Simulation summary

c-[C(C(CH)(CH<sub>2</sub>))CCHC(CH<sub>2</sub>)CHCH]* + O* → c-[C(C(C)(CH<sub>2</sub>))CCHC(CH<sub>2</sub>)CHCH]* + OH* on Ru(10-15) by r2SCAN+rVV10//rev-vdW-DF2 (remark: the same calculation in rev-vdW-DF2 missed its lab check) => activation barrier with respect to the separately adsorbed reactants 1.65 eV
gas-phase reaction SiMe3(O2CH) → SiHMe3 + CO2 by transition-state theory on ωB97M-V//PBE0-D3(BJ) (remark: not checked against measurements) => common logarithm of the unimolecular rate coefficient in the high-pressure limit (s⁻¹), 200 °C -13.3, common logarithm of the unimolecular rate coefficient in the high-pressure limit (s⁻¹), 300 °C -8.7, common logarithm of the unimolecular rate coefficient in the high-pressure limit (s⁻¹), 400 °C -5.4
gas-phase electron-impact ion-pair formation InOF + e⁻ → InO⁺ (weakly bound complex) + F⁻ + e⁻ by B2GP-PLYP-D3(BJ)//ωB97X-D3(BJ) (remark: not checked against measurements) => thermochemical threshold at 0 K 9.51 eV
unsupported 12-cation-layer (101) slab cleaved from ferroelectric o-Hf<sub>0.5</sub>Zr<sub>0.5</sub>O<sub>2</sub> (Pca21), spontaneous polarization along c, Hf and Zr on alternating atomic planes, 1 × 2 lateral cell, positive face gains and negative face loses 1 O²⁻ per 74 Å² by r2SCAN+rVV10 (remark: not checked against measurements) => surface energy γ (mean of both faces) 2.1 J m-2, relative energy with the bulk monoclinic (P21/c) phase set to zero 434.5 meV per cation, parent bulk phase energy with the monoclinic (P21/c) bulk set to zero 38.7 meV per cation, formation energy per surface charge pair, referenced to the bare film (negative values are favorable) -2.379 eV, vacuum-level shift on going from the negatively to the positively polarised face 0.95 eV, ionisation potential shift relative to the clean slab (measured from the bulk valence band maximum, averaged over the two faces) 0.06 eV
IGZO in P2/m, no. 10, Si-Li pair (Si<sub>Ga</sub>–Li<sub>Zn</sub>), Ga and Zn ordered in rows, charge +1, spin 1/2, about C1 symmetry, nucleus: Si with 4 O at 1.64 to 1.68 Å, part of the defect, 5.08 Å from the atom with the most spin by r2SCAN on HSE06 geometries (remark: the isotropic part lacks core polarization) => isotropic hyperfine interaction with the ²⁹Si nucleus 0.08 MHz, ²⁹Si anisotropic hyperfine parameter b (with A∥ = a + 2b) -0.09 MHz
nickel monoaluminide in Pm-3m, no. 221, vacancy-mediated migration of Cu, substitutional on the Al site, paired with an Al vacancy, chemical potentials limited by the elemental phases or spontaneous vacancy formation, competing compounds neglected by RPBE on r2SCAN geometries (remark: the same calculation in r2SCAN missed its lab check; diffusion in real samples may be far faster) => activation energy for diffusion including vacancy formation in the nickel-rich limit 2.79 eV, activation energy for diffusion including vacancy formation in the aluminum-rich limit 3.83 eV
Si–N bond cleavage by F⁻ in the silicon nitride cluster model Si(OH)<sub>3</sub>-NHSiH<sub>3</sub> in aqueous solution, 1 further explicit water, etchant at 1 mol/L, associative path by r2SCAN-D4/SMD//B3LYP-D4 (remark: this method missed its lab check; the change with temperature is unreliable; with so few waters the separated reactants lie too high, so the etchant seems too reactive; ωB97M-V's Si-N barriers are far below those from measured etch rates) => base-10 logarithm of the per-bond Eyring rate in s⁻¹ at 80 °C and an etchant concentration of 1 mol L⁻¹ 5.8
6R-calcium disilicide in R-3m, no. 166 by r²SCAN (remark: not checked against measurements) => electron-phonon mass enhancement parameter λ 0.206, λ<sub>tr</sub> (∥ a) 0.220, transport electron-phonon coupling constant λ<sub>tr</sub> along c 0.141, logarithmic average phonon frequency ω<sub>log</sub> 23.4 meV
bare Co(0001) slab, C atom (in CH3; bonded to 3 H, and to 3 Co of the surface; one of 2 alike) of reacted Pt(MeCp)Me3 (split into C7H10Pt (on Co) and 2 × CH3 (on Co)), coverage 1.19 × 10¹⁴ cm⁻² by PBEsol ΔSCF on r2SCAN+rVV10 geometries (remark: not checked against measurements; other products may be lower) => C 1s photoemission binding-energy shift ΔE<sub>b</sub> from the C site bonded to 3 H and Pt in the gas-phase MeCpPtMe3 precursor, corrected by adding the surface's pre-adsorption work function -0.54 eV
α-Al2O3 in R-3c, Zn on Al's site, with the pure elements as reservoirs by r2SCAN with HSE06 band edges (remark: not checked against measurements) => defect formation energy with E<sub>F</sub> halfway between the VBM and CBM 4.10 eV, most stable charge state with the Fermi level at midgap -1 e
amorphous InGaO_x (In/Ga = 1/5), H atom (neighbours Ga at 1.58 Å (which has 2 O); nearest O at 2.60 and 2.69 Å) at an O vacancy holding one H (charge 0; as H on metal; the missing O was bonded to 3 Ga; nearest metals Ga at 1.8 Å, Ga at 2.1 Å, Ga at 2.3 Å, Ga at 3.2 Å and Ga at 3.3 Å) by LAK on r2SCAN geometries (remark: a learned potential made the glass; it may ionize in a larger cell; this form is never the stable one in HSE06) => local s spin magnetization inside the PAW sphere 0.020 electrons
atomic H coadsorbed with 5.8 preadsorbed I atoms per nm² on Ir(111), slab area 1.03 × 10⁻¹⁴ cm² per cell by r2SCAN+rVV10//rev-vdW-DF2 (remark: the same calculation in rev-vdW-DF2 missed its lab check on clean surfaces) => E<sub>f</sub> [reference species: H<sub>2</sub>(g)] -0.60 eV, change in adsorbate binding energy from the clean surface (positive = weakened, negative = strengthened) 0.02 eV
monoclinic hafnium oxide, In atom occupying a Hf lattice site (In<sub>Hf</sub>) by DD-RSH-CAM (remark: this method missed its lab check) => E(2+/3+) - E<sub>VBM</sub> 0.30 eV, E<sub>CBM</sub> - E(2+/3+) 6.48 eV, E(+/2+) - E<sub>VBM</sub> 0.94 eV, E<sub>CBM</sub> - E(+/2+) 5.85 eV, E(-/+) - E<sub>VBM</sub> 1.69 eV, E<sub>CBM</sub> - E(-/+) 5.09 eV
gas-phase dissociation ZnEtCl⁺ → ZnEt⁺ + Cl by ωB97M-V//ωB97X-D3(BJ) (remark: not checked against measurements) => 0 K dissociation energy 2.11 eV
gas-phase dissociative ionization e⁻ + ZrCl(OMe)2 → ZrCl(OMe)⁺ + OCH3 + 2 e⁻ by B2GP-PLYP-D3(BJ)//ωB97X-D3(BJ) (remark: not checked against measurements) => thermochemical threshold at 0 K 11.72 eV
gas-phase insertion pathway from SiH<sub>3</sub>N(CH<sub>3</sub>)<sub>2</sub> + SiF<sub>2</sub> to CH<sub>3</sub>N(CH<sub>3</sub>)SiH<sub>2</sub>SiHF<sub>2</sub> by ωB97X-D3(BJ) => molar activation entropy from infinitely separated reactants along the singlet reaction path at 1 bar and 298 K -172.9 J/(mol K), vibrational zero-point component of Δ‡H on the singlet PES referenced to the separated reactants 3.2 kJ/mol
Al-substituted ZnO (P63mc, Zn-site dopant fraction 2.78%, dopant concentration 1.2×10²¹ cm⁻³), neutral dopants arranged periodically, fixed undoped r2SCAN cell, without spin-orbit interaction by HSE06 on r2SCAN geometries (remark: not checked against measurements) => no. of mobile electrons per dopant atom 1, calculated band gap E<sub>g</sub> of the undoped host 2.514 eV
La<sub>2</sub>Te<sub>5</sub> in Cmcm, no. 63, a < c < b by r²SCAN (remark: without dispersion, so weakly bound layers or chains may lie too far apart) => a-axis length 4.485 angstrom, cell parameter along the b axis 45.900 angstrom, lattice parameter c 4.485 angstrom
amorphous InGaO_x (In/Ga = 1/2), O atom (neighbours Ga at 1.89 Å (which has 5 O), Ga at 1.93 Å (5 O), In at 2.05 Å (4 O); 3.0 Å from the defect) at an O vacancy holding two H (charge 0; as two H on metals; the missing O was bonded to 1 In and 2 Ga; nearest metals Ga at 1.9 Å, In at 2.4 Å, In at 3.1 Å, Ga at 3.3 Å and Ga at 3.4 Å) by HSE06 ΔSCF on r2SCAN geometries (remark: not checked against measurements; a learned potential made the glass; includes a lasting rearrangement of the glass) => O 1s XPS binding energy shift vs. the mean over O atoms in the defect-free film -0.72 eV
Zr(OH)<sub>3</sub>–NH<sub>2</sub> molecule in water, before any attack on the bond shown by the dash, its lowest tautomer has a proton moved by B3LYP-D4/C-PCM => Zr-N bond distance (bond to the leaving group) 2.323 angstrom
W(110) (clean surface), HfI4 adsorbed on a full inhibitor layer of acetylacetone (enol) (bound by Hacac → C5H7O2* + ½ H2; 2.7 per nm²), less one molecule per cell,, 1.48 nm² slab cell, gas phase at 10 Pa by transition-state theory on rev-vdW-DF2//r2SCAN+rVV10 (remark: not checked against measurements; with estimated vibrations) => log10 θ<sub>mol</sub>,eq (fractional, non-reactive) at 250 °C 0.0
Pca21-phase Hf<sub>0.5</sub>Zr<sub>0.5</sub>O<sub>2</sub> doped with 3.12% La and 3.12% Ga (cation-site basis) and containing 1.56% compensating O vacancies (O-site basis), unstressed, a single quasi-random Hf<sub>15</sub>Zr<sub>15</sub>LaGaO<sub>63</sub> supercell, uniform P reversal in which polar and spacer layers trade places by r2SCAN+rVV10 (remark: the band's highest image may be no saddle; another path to the same state is lower) => V‡ per cation site 36.09 Å^3, calculated bandgap energy (at the transition state) 3.9 eV
SiO* + * → O* + Si* on Al/Ir-terminated IrAl(110), with * a surface site by harmonic transition-state theory on r2SCAN+rVV10//rev-vdW-DF2 (remark: the same calculation in rev-vdW-DF2 missed its lab check on barriers; only an estimate, as no saddle converged) => log10 of the reverse rate constant in s⁻¹ at 300 °C, per site at unit coverages 10.0, base-10 logarithm of the reactive sticking coefficient at 300 °C 0.0
Al(CH3)2Cl adsorbed on Ni(111) by r2SCAN+rVV10//rev-vdW-DF2 (remark: the same calculation in rev-vdW-DF2 missed its lab check on binding energies; a bond is so stretched that an adsorbate may be little more than its pieces; a pose with a barely broken bond is lower; some starts fell apart, so it may be short-lived) => Gibbs free energy change on adsorption (harmonic) at 200 °C and 10 Pa -0.54 eV, Gibbs free energy change on adsorption (harmonic) at 300 °C and 10 Pa -0.27 eV, Gibbs free energy change on adsorption (harmonic) at 400 °C and 10 Pa -0.01 eV
vapor-phase conversion of IrCl(CO)<sub>3</sub> into IrH<sub>2</sub>Cl(CO)<sub>3</sub> via H<sub>2</sub> oxidative addition by PBE0-D3(BJ)//ωB97X-D3(BJ) (remark: the same calculation in ωB97M-V missed its lab check on transition metals' reaction enthalpies) => heat of reaction ΔH at 298 K -27.2 kJ/mol
wurtzite gallium nitride, Fe in an interstitial position (Fe<sub>i</sub>), charge +3, spin 5/2, about C3v symmetry, nucleus: Ga with 4 N at 1.88 to 2.06 Å and 1 Fe at 2.54 Å, 2.54 Å from the atom with the most spin, mean of 3 alike by r2SCAN on HSE06 geometries (remark: the sign means little, as η is near 1) => ⁶⁹Ga quadrupolar coupling constant C<sub>Q</sub> -41.9 MHz
clean GaSb(110), reaction In (adatom) + Ga (top layer) → In (top layer) + Ga (adatom) (an adatom's exchange into the top layer), 1.58 nm² cell by transition-state theory on rev-vdW-DF2//r2SCAN+rVV10 (remark: not checked against measurements) => log10 of the rate coefficient for crossing the barrier, in s⁻¹, at 400 °C 6.6, log10 of the rate coefficient for crossing the barrier, in s⁻¹, at 550 °C 7.7, log10 of the rate coefficient for crossing the barrier, in s⁻¹, at 700 °C 8.5
monoclinic zirconia, migration of the Ti interstitial, path: the lowest for long-range travel along one line, charge +4 by HSE (remark: not checked against measurements) => activation energy for migration 2.18 eV
substitution step from [B(OH)<sub>3</sub>] + C<sub>2</sub>H<sub>2</sub>O<sub>4</sub> to [B(C<sub>2</sub>O<sub>4</sub>)(OH)(H<sub>2</sub>O)] + H<sub>2</sub>O in water, ligand, in any protonation state: oxalate by r2SCAN-D4/SMD//B3LYP-D4 with no outer waters (remark: not checked against measurements, and ωB97M-V/SMD's mean absolute error on binding constants is 8.1 log units) => logarithm of the equilibrium constant (log_10 K) at 25 °C -5.0
a Ga dangling bond (backed by three N) near the interface of Si3N4 on GaN(1-100), 0.7 Å into the GaN from interface 1, total charge 0, reaction: Ga• + H2 → Ga-H + H by RPBE (remark: one path at one site in one model; the end was held apart, and is no minimum; not checked against measurements) => final-state energy, E<sub>FS</sub>, with the bare neutral dangling bond and H<sub>2</sub> in the gas phase as the energy zero 2.27 eV
the product complex of the gas-phase ligand exchange Nb(CH3)3Cl2 + AlH3 → NbH(CH3)3Cl + AlH2Cl, singlet by PBE0-D3(BJ)//ωB97X-D3(BJ) (remark: not checked against measurements) => ΔH_298 with respect to the isolated reactants -126.9 kJ/mol
reaction acac* → CH3C(O)CHC(CH2)O* + H* on Sc/Si-terminated ScSi(010) (axes c < a < b), acac: acetylacetonate by RPBE//rev-vdW-DF2 (remark: the program warned about an electronic state) => transition-state energy relative to the adsorbed reactant 0.67 eV